- Cu in Fm-3m, no. 225, (100) cleavage with F occupying interstitial sites on the fracture plane, 3.92 F per nm² or 1 per 4 primitive cells of the plane, neutral cell, cut between atomic planes 1.79 Å apart: r2SCAN+rVV10 on r2SCAN geometries (remark: not checked against measurements) change in rigid work of separation per F atom relative to the pure crystal -2.51 eV, σ_max of the rigid traction–separation curve (estimated at the r²SCAN peak position) 15.9 GPa, relative shift of the maximum traction from the pure-crystal value, estimated at the opening of maximum traction in r2SCAN -37.0 %